Calculated properties

We ran DFT (r2SCAN) on a nanosheet of CdBr2 and found that its electron affinity is 3.66 eV.
When a neutral Ga-on-As antisite (site 3 of 4) in Ga3B5N4As4 (space group Cm) (32-atom cell) is calculated with AM05, the density of states within about 0.4 eV of the Fermi level is 0.099 states/eV per atom.
We ran MVS on NbVO4 (space group C2/m, monoclinic) and found that its net moment is 0.33 μB per atom.
When a (111)-oriented surface of OsBa2H6 (space group Fm-3m, cubic) (18.4 Å film) is calculated with vdW-DF2, the surface energy is 0.52 J/m².
When Ba substituting for Sr (12-fold site) in Sr9In3O2 (space group P-3m1) (1 in 18) is calculated with DFT (r2SCAN), the lattice constant a is 7.501 Å, the lattice constant c is 9.194 Å, the mean distance from the doped site to its 2 nearest neighbours is 2.809 Å and the change in volume per atom is 1.229 %.
When a (100)-oriented surface of Ga7Cu2Sr3 (space group C2/m, monoclinic) (4.6 Å film) is calculated with DFT (r2SCAN), the work function is 3.19 eV.
When ordered Ta0.5Nb0.5As (space group Pc, monoclinic) is calculated with PET-MAD-S 1.6 (machine-learned potential), the bulk modulus is 157 GPa.
We ran DFT (r2SCAN) on Ir12Fe2CrTa (space group Pmm2, orthorhombic) (remark: not the ground state) and found that its density is 19.44 g/cm³, its mean distance to the nearest neighbour is 2.678 Å, its lattice constant a is 3.838 Å, its lattice constant b is 5.435 Å, its lattice constant c is 10.85 Å and its mean distance from Cr to its 12 nearest neighbours is 2.702 Å.
We ran HISS on a neutral Sn vacancy (5-fold site) in Sr2Mg4Sn3Bi (space group P-4m2) (30-atom cell) (remark: doubtful) and found that its density of states within about 0.4 eV of the Fermi level is 0.247 states/eV per atom.
We ran hybrid DFT (HSE06) on a (100)-oriented surface of NiSiSe (space group Pca2_1, orthorhombic) (8.5 Å film) (remark: doubtful: it includes the strain energy of another functional's geometry) and found that its surface energy is 0.77 J/m².
We ran hybrid DFT (HSE06) on a neutral tungsten vacancy defect (site 3 of 4) in W11V5 (space group P4/mmm, tetragonal) (32-atom cell, W-rich) (remark: doubtful: it includes the strain energy of another functional's geometry) and found that its defect formation energy is 4.88 eV.
We ran TASK on a (001)-oriented surface of SrSeO3 (space group P2_1/m, monoclinic) (18.7 Å film) and found that its electron affinity is 0.84 eV.
We ran PBEsol+DMFT on a (010)-oriented surface of Co3Mn2Si (space group Cmmm, orthorhombic) (6.0 Å film) and found that its largest lasting moment of a d shell in the paramagnet is 3.676 μB and its largest instantaneous moment of a d shell is 3.809 μB.
We ran v2-sregTM on a (101)-oriented surface of Pd2Pt4Mg2B (space group I4/mmm, tetragonal) (4.6 Å film) and found that its work function is 5.27 eV.
When ordered Si0.5Ge0.125Sn0.375 (space group P3m1, trigonal) is calculated with GFN1-xTB (tight binding), the elastic constant C44 is 20.14 GPa, the Poisson's ratio (Hill average) is 0.339 and the Vickers hardness (empirical estimate) is 3.593 GPa.
We ran r²SCAN+rVV10 on ZrHfGe2O8 (space group P-1, triclinic) (remark: doubtful: it includes the strain energy of another functional's geometry) and found that its energy of formation is -2.82 eV per atom.
When LaCoC (space group P21/c) is calculated with DFT-PBEsol, the bulk modulus is 129 GPa.
We ran DFT (r2SCAN) on Ga substituting for Si (next to 5 Ir and 4 Ta) in TaIrSi (space group P21/m) (1 in 12) and found that its lattice constant a is 6.396 Å, its lattice constant b is 3.800 Å, its lattice constant c is 10.96 Å, its mean distance from the doped site to its 9 nearest neighbours is 2.592 Å and its change in volume per atom is 0.443 %.
When InHgPSe (space group R3m, rhombohedral) is calculated with PBE0 (remark: doubtful: differences from other cells or methods may come from unequal k-meshes, smearings or other settings), the calculated widest gap near the Fermi level is 1.308 eV and the calculated gap between filled and empty levels is 1.308 eV.
We ran r²SCAN+rVV10 on Nb2Ti2CN3 (space group P4mm, tetragonal) and found that its density of states within about 0.2 eV of the Fermi level is 0.401 states/eV per atom.
When gallium-site arsenic in GaCr2C MAX phase (space group P6_3/mmc, hexagonal) (1 in 8) is calculated with PET-OMat-S (machine-learned potential), the substitution energy is 0.35 eV.
We ran rMS-RPBEl on barium-site strontium in Al4Ga3AuBa2 (space group P-4m2, tetragonal) (1 in 8) and found that its density of states within about 0.4 eV of the Fermi level is 0.334 states/eV per atom.
When the (100) surface of LaCoNiP2 (space group I-4m2) (5.7 Å film) is calculated with HSE12 (remark: doubtful), the work function is 3.37 eV.
We ran DFT-PBEsol on a neutral phosphorus vacancy defect in Ga4PAsSb2 (space group R3m, rhombohedral) (32-atom cell) (remark: doubtful: a label or description may not fit the structure that was computed) and found that its density of states within about 0.4 eV of the Fermi level is 0.225 states/eV per atom.
When neutral oxygen at an interstitial site in Zn2Au2MgBa (space group C2/m, monoclinic) (24-atom cell) is calculated with r²SCAN+D3(BJ)-ATM, the density of states within about 0.4 eV of the Fermi level is 0.351 states/eV per atom.
When Ge substituting for Sb (site 4 of 6) in a sheet of Sb2SSeTe (1 in 18) is calculated with optB86b-vdW (remark: doubtful: it includes the strain energy of another functional's geometry), the substitution energy is 0.74 eV.
We ran DFT-PBEsol on TlMgCsF4 (space group I4mm, tetragonal) and found that its hole mass (harmonic mean over directions) is 1.200 m_e.
We ran DFT (r2SCAN) on phosphorus-site carbon in ZnNi5P (space group P4/mmm, tetragonal) (1 in 4) and found that its substitution energy is 2.97 eV.
When silicon-site antimony in beta-K2SO4-type Ba2SiO4 (1 in 4) is calculated with AM05, the net spin moment of the cell is 1 μB and the largest spin moment on one atom is 0.298 μB.
When strontium-site lanthanum in ZnPt2MgSr (space group I-4m2, tetragonal) (1 in 5) is calculated with DFT-PBEsol, the substitution energy is -0.67 eV.
When the (100) surface of Ni7GaP2 (space group I4/mmm) (7.2 Å film) is calculated with hybrid DFT (HSE06), the density of states within about 0.2 eV of the Fermi level is 0.316 states/eV per atom.
When neutral silicon on the manganese site (next to 10 Mn and 2 Si) in Mn5Si (space group P-62m, hexagonal) (36-atom cell, Mn-rich) is calculated with DFT (r2SCAN) (remark: doubtful: the reference from which the result counts may be unsound), the defect formation energy is -2.53 eV.